Simulation summary

According to TASK, a regular Si atom (as a self-trapping site) near the interface of amorphous HfO2 on amorphous SiO2 (2.2 Å into the amorphous SiO2 from interface 1, at a site bonded to 4 O) (remark: one site in one model; a metastable level in HSE06; the same calculation in HSE06 missed its lab check) has a (-1/-2) charge transition level above the VBM of amorphous HfO2 of 5.22 eV.